DFT results

- charge-compensated Ca-doped tetragonal Hf0.5Zr0.5O2 (P42/nmc) with Ca on 3.12% of cation sites and vacancies on 1.56% of O sites, clamped to the polar phase's (111) plane at -1% biaxial strain, in its own lowest orientation, one quasi-random Zr16Hf15CaO63 cell: r2SCAN+rVV10 (remark: the tetragonal cell is distorted, and is tetragonal only on average) mean Bader charge of Ca 1.59 e, mean Bader charge of Hf 2.73 e, mean Bader charge of Zr 2.69 e, mean Bader charge of O -1.36 e
- polar orthorhombic (Pca21) Hf0.5Zr0.5O2 with Ca on 3.12% of the cation sites, compensating vacancies on 1.56% of the O sites and uncompensated vacancies on 1.56% of the O sites, stress-free, one quasi-random Zr16Hf15CaO62 cell: r2SCAN+rVV10 mean Bader charge of Ca 1.58 e, mean Bader charge of Hf 2.73 e, mean Bader charge of Zr 2.61 e, mean Bader charge of O -1.36 e